DFT results

| crystal | space group | theory | mean interatomic distance between gallium and its 5 nearest neighbouring atoms [Å] |
|---|---|---|---|
| Ga2Ge2O7 | C2/c | r2SCAN | 1.924 |